## barium ruthenium copper oxide Ba3RuCu2O9 (space group No. 164)
DFT-r2SCAN results
unit-cell edge length a: 5.631 Å
lattice parameter c: 6.977 Å

## dolomite-type BaB2SnO6, Pb_Sn, substitution level 1/4
DFT-r2SCAN results
unit-cell edge length a: 5.063 Å
lattice parameter c: 17.76 Å
mean dopant–neighbour distance over the 6 closest atoms: 2.155 Å
change in average atomic volume: 1.611 %